LDA run on Pt₅S₇Se₃ (space group #156), P3m1 ordering, 20% unlike pairs (remark: doubtful: it includes the strain energy of another functional's geometry) finished: formation energy = -0.48 eV/atom